According to HSE06 on r2SCAN geometries, an In atom (bonded to 5 O and 1 H; to 5 O without the defect; 2.26 Å from the defect) at an O vacancy holding two H (charge 0; as two H on metals; the missing O was bonded to 1 In, 1 Ga and 1 Zn; nearest metals Ga at 1.7 Å, Zn at 1.8 Å, In at 2.7 Å, Zn at 2.8 Å and In at 3.5 Å) in low-density a-InGaZnO₄ (ρ = 5.24 g/cm³) (remark: such values missed their lab check, which had only other elements; a learned potential made the glass) has a quadrupole coupling C_Q of ¹¹⁵In of 234 MHz.